Simulation summary

Within TM, Ni2Cr (Pnma) (remark: doubtful: it includes the strain energy of another functional's geometry) is found to have an E_form of 0.06 eV per atom.
BiZr2Y2Sb (Cmmm) was studied in MVS, where its near-Fermi-level density of states (DOS, window half-width ≈ 0.4 eV) equals 0.879 states/eV per atom.
Experimentally, AlSb (F-43m) has a static permittivity of 11 (300 K). Within DFT (PBEsol), wurtzite AlSb (P63mc) (remark: doubtful) is found to have a total (electronic + ionic) dielectric constant of 13.0.
InIrY (C2/m) was studied in r2SCAN meta-GGA, where its calculated VBM–CBM gap equals 0.00 eV.
Within r2SCAN meta-GGA, BiSbTe (Pnma) (on the lattice of BiAsTe) is found to have a Debye temperature from elastic constants of 167.7 K.
Within HSE06 hybrid DFT, Cd3SnSTe3 (P3m1) (under biaxial strain of +1.6% in the (11-20) plane) is found to have a strain perpendicular to the (11-20) plane of -1.552 %.
Within rVV10, Ni2In-type InCu2 is found to have a near-Fermi-level density of states (DOS, window half-width ≈ 0.2 eV) of 0.174 states/eV per atom.
Within DFT-LDA, L21 InNi2U (under biaxial strain of +1.2% in the (001) plane) is found to have a mean atomic volume of 16.0 Å^3/atom.